Calculated properties

Compound; Case; Functional; Remark; Result
two-atom system of uncharged Si and Ga in free space; lowest-lying state found, rV(r)/(Z_1Z_2) in atomic units; scalar-relativistic r2SCAN; not checked against measurements; "screening function at an interatomic distance of 1.8 Å 5.56e-05; screening function at an interatomic distance of 2 Å -0.000540; screening function at an interatomic distance of 2.2 Å -0.000868"
organosilicate glass (SiCOH) with CH3/Si = 1 (Si22C22O33H66 model); one H2 molecule, static geometry at the minimum-energy site of one simulation cell, centre 2.7 Å from the closest atom of the guest-free glass, closest contact H···H = 2.54 Å; r2SCAN+rVV10; the glass is a bond-switching model; "QTAIM charge of the molecule 0.00 e; internuclear distance of the molecule's bond 0.746 angstrom; displacement of the most displaced atom of the amorphous host 0.06 angstrom; glass strain energy 0.00 eV"
the gas-phase dissociative electron attachment e⁻ + SnMeI2 → SnI2⁻ + CH3; -; r2SCAN-D4//ωB97X-D3(BJ); not checked against measurements; 0 K thermochemical limit for the reaction -0.92 eV
anatase TiO2 with 2 Sc for Ti and 1 W for Ti in 8 formula units; lowest arrangement found, stress-free, space group P1, the ideal anatase cell's axes a ≤ b; DFT (PBEsol); not checked against measurements; "unit cell parameter a 3.819 angstrom; unit-cell dimension b 3.826 angstrom; cell length c 9.796 angstrom; volume per f.u. 35.79 Å^3; largest cell-angle deviation Δθ_max from 90° 0.2 °"